DFT results

According to VASP (PBE, rigid bands), H|Ge1Si1|Br at −2.5% strain with 20×10¹² holes per cm² has a Stark contribution to the band-gap shift of 41 meV.
At the Quantum ESPRESSO (PBE, charged gate) level, electron-doped CN/Ge4/H (n_s = 1.5×10¹³ cm⁻²) shows a Stark contribution to the band-gap shift of -9 meV.
At the r²SCAN level, the F/Si3/CH3 stack (+1.5% strain, 1.7E13 holes/cm²) shows a Stark contribution to the band-gap shift of 17 meV, a V_g of -3.54 V and a CET of 1.80 nm.